DFT results

Task: estimate the r2SCAN result for Mg3Ru2 (space group P4/mbm).
Answer: net magnetic moment 0.29 μB per atom

Q: What does r2SCAN+U give for Cu2CoSiO4 (space group Pmn21)?
A: The volume is 11.1 Å³ per atom.

Task: estimate the r2SCAN result for the (210) Y8AgIn7O24 surface (space group P-1) (remark: may be polar).
Answer: surface energy 1.25 J/m²

Task: estimate the HSE06 result for La2HgTiO6 (space group P21/c).
Answer: calculated band gap 3.52 eV

Q: What does r2SCAN give for NiGeSi2P4 (space group I-42m)?
A: The volume is 17.8 Å³ per atom.

Q: What does r2SCAN+rVV10 give for BaCu (space group P63/mmc)?
A: The volume is 34.8 Å³ per atom.

Task: estimate the HSE06 result for Rb6Cu3MnTa2Se4S8 (space group Fddd).
Answer: calculated band gap 0.75 eV

Task: estimate the a fit to the RPA's screening (on r2SCAN's bands) result for NaBa4Lu3H6O6 (space group R-3).
Answer: inverse range of the screening 1.28 Å⁻¹

Task: estimate the r2SCAN result for the (01-2) Ca15Sc(BO3)(SeO3)15 surface (space group P1).
Answer: surface energy 0.43 J/m²

Task: estimate the r2SCAN result for the (010) surface of Ni8Al2Si (space group Cmmm).
Answer: surface energy 1.94 J/m²

Q: What does HSE06 give for Sn5O6 (space group P21)?
A: The calculated band gap is 2.62 eV.

Q: What does an optimally tuned hybrid (PBE-based) give for NbO(AsO4) (space group P4/n)?
A: The tuned share of exact exchange at short range is 22.5 % and the spread of the Wannier function that it's tuned on is 1.11 Å².

Task: estimate the r2SCAN result for Sr3CuZn2Si3 (space group Cmcm).
Answer: density 4.26 g/cm³, energy above competing phases 1 meV/atom, cohesive energy 3.40 eV/atom and states at Fermi level 0.19 per eV per atom

Task: estimate the r2SCAN result for the (011) surface of TaVO5 (space group Pnma).
Answer: surface energy 0.69 J/m²

Q: What does r2SCAN+U give for Cu3Pt2Ta2O12 (space group Pn-3)?
A: The shear modulus is 105 GPa and the Young's modulus is 274 GPa.

Q: What does r2SCAN give for neutral V_N in MnFeCr10N12 (space group P4mm) (in the nitrogen-rich limit)?
A: The formation energy is 0.45 eV.

Task: estimate the HSE06, as a correction to r2SCAN result for the (10-1) surface of La2SiO5 (space group P21/c) (against: GaAs).
Answer: ionisation energy by HSE06 6.91 eV and electron affinity by HSE06 0.69 eV

Q: What does r2SCAN give for N_O in Pb2AlPaO6 (space group R3)?
A: The room-temperature width of the acceptor's emission band is 0.53 eV and the defect's Huang-Rhys factor is 15.5.

Q: What does r2SCANh give for Na4MgIn2GeSe2S6 (space group P2/m)?
A: The calculated band gap is 1.03 eV.

Q: What does vdW-DF3-opt2 give for AsP (space group Pnma)?
A: The formation energy is 0.07 eV per atom.

Q: What does r2SCAN give for Rb2GeBr4 (space group Pnma)?
A: The density is 3.65 g/cm³ and the cohesive energy is 2.94 eV/atom.

Q: What does r2SCAN give for interstitial He in RbAlTaO3F3 (space group I212121) (remark: in a cell of 18 atoms)?
A: The binding energy of one added He atom is -0.25 eV and the volume that one added He atom takes up is 3.6 Å³.

Task: estimate the r2SCAN result for Co2IrPt (space group Pmma).
Answer: largest atomic moment 2.20 μB, magnetisation 1.15 T, size of the spin polarisation at Fermi level 27 % and lead of parallel spins over the best other order 5 meV per magnetic atom

Q: What does r2SCAN give for Cs2BeAlTiO4(AsO4) (space group P21)?
A: The density is 3.93 g/cm³, the energy above competing phases is 13 meV/atom and the cohesive energy is 5.36 eV/atom.

Task: estimate the r2SCAN+U result for LuV2O6 (space group P-1).
Answer: formation energy -2.87 eV per atom

Task: estimate the r2SCAN+rVV10 result for BiMgSbO6 (space group P321).
Answer: volume 11.7 Å³ per atom

Task: estimate the r2SCAN result for the (311) LaCu4Ag surface (space group F-43m).
Answer: surface energy 1.25 J/m²

Task: estimate the r2SCAN result for CsSc16N16 (space group Cmmm).
Answer: net magnetic moment 0.00 μB per atom

Q: What does r2SCAN+rVV10 give for In3Bi (space group I-42d)?
A: The net magnetic moment is 0.00 μB per atom.

Q: What does r2SCAN give for the (211) Ba2TaGaAs4 surface (space group I-4) (remark: may be polar)?
A: The surface energy is 0.49 J/m².

Task: estimate the r2SCAN+rVV10 result for Bi2OF4 (space group C2/c).
Answer: net magnetic moment 0.00 μB per atom

Q: What does r2SCAN give for Zr12Sn2RuTaO32 (space group I-42m)?
A: The volume is 11.2 Å³ per atom.